First-principles data

Q: What does PBEsol at r2SCAN's lattice give for the As-S pair (AsSi–SC) in 4H-SiC (4H polytype, charge +1, C3v symmetry, atom: the defect's S, with 3 Si and 1 As as neighbours)?
A: The single-atom (Einstein) wavenumber (stiffest axis, with all other atoms held) is 408 cm-1.